Simulation summary

Crystal  Symmetry  System  observed  Theory  Remark  Result
C₁₈H₈N₄O₂  C2/m  at 2 GPa  -  r2SCAN+D3(BJ)  -  hole conductivity effective mass (directional harmonic mean) 1.727 m_0
CaHg₂Ge  Fm3̄m  -  -  HSE06 hybrid DFT  -  V/N 23.5 A^3/atom
NbMoSe4  Pmmn  -  -  HSE12  -  calculated VBM–CBM gap 0.00 eV
Cu₄KRbCl₄I₂  Pm  +3% biaxial strain in the (100) plane  -  HSE06 hybrid DFT  -  longest Cu–neighbour distance in the first coordination sphere 2.848 Å; strain along the (100) plane normal -3.800 %
CoPd  Pmma  -1.5% biaxial strain in the (001) plane  unstrained Pd0.5Co0.5 (alloy): band gap 0 eV (metallic, no gap)  MS2  -  calculated VBM–CBM gap 0.00 eV
Zn₅PbSe₆  P3m1  -  -  DFT (PBEsol)  -  ΔE_f -0.57 eV/atom
AlGa₅P₂As₄  Pmm2  -  -  GFN1-xTB (tight binding)  -  minimum optical phonon frequency ω_min at the Γ point (imaginary modes negative) 47.95 cm-1
Sn₂TiS₂Te₂Se₂  C2/m  -2% biaxial strain in the (100) plane  -  r2SCAN+D3(BJ)  -  longest Se–neighbour distance in the first coordination sphere 2.712 Å; strain along the (100) plane normal 2.179 %
CdTe  I4/mmm  -  CdTe (cubic, F-43m): density 5.86 g/cm³  r2SCAN+rVV10  -  ρ 6.254 g/cm³; mean NN distance 2.915 Å; unit-cell parameter a 4.137 Å; lattice constant c 14.90 Å; avg. NN distance at the Cd site (6 neighbors) 3.100 Å
CuCo₃NbTa  R3m  -  -  MACE-MPA-0 (machine-learned potential)  -  bulk modulus B_0 229 GPa
C10H9NO2  P21  at 2 GPa  -  PET-OMAD-S+D3(BJ) (machine-learned potential)  -  minimum optical phonon frequency ω_min at the Γ point (imaginary modes negative) 50.58 cm-1
pyrite-type PtO₂  -  -  -  MS2  -  V/N 9.9 A^3/atom
Cu₃Ag₂Ru  P3m1  +2.4% biaxial strain in the (0001) plane  -  DFT (PBEsol)  -  V/N 14.0 A^3/atom
Ag2MnCl4  I-4  -  -  HSE06 hybrid DFT  -  V/N 29.2 A^3/atom
SnSiS2Se2  -  sheet  -  HSEsol  -  calculated minimum direct band gap 1.321 eV
MoNaF₆  Fm3̄m  -  -  BLYP  doubtful: the average over energy may be far from the value at the Fermi level itself, and can even change the other way  DOS within ~0.2 eV of E_F 0.996 states/eV per atom
Ga₆Rh₅Mn  Immm  -  -  DFT (PBEsol)  -  V/N 13.2 A^3/atom
TiTaCo3Cu  R3m  -  -  HSE06 hybrid DFT  -  DOS within ~0.2 eV of E_F 0.621 states/eV per atom
Ag₂KPCl₆  R3  -  -  SevenNet-0+D3(BJ) (machine-learned potential)  doubtful: it relaxed to a cell whose proportions differ from the given one's by over 8%  bulk modulus B_0 9 GPa
Ti2ZnN  P63/mmc  -  -  DFT (PBEsol)  -  DOS within ~0.2 eV of E_F 0.537 states/eV per atom
Zr2NbB6  R-3m  -  -  rMS-RPBEl  -  ΔE_f -0.94 eV/atom
Fr₂AsOF₅  I4mm  at 4.5 GPa  -  DFT (PBEsol)  -  V/N 18.1 A^3/atom
Ge₂Si₁₁C  Imm2  at 3 GPa  -  MACE-MPA-0 (machine-learned potential)  -  V/N 18.6 A^3/atom
MgLaIrGe2  I-4m2  +1.2% uniaxial strain along [001]  -  DFT (PBEsol)  -  DOS within ~0.2 eV of E_F 0.464 states/eV per atom; E_strain 1.136 meV per atom; uniaxial stress (tension positive) 1.654 GPa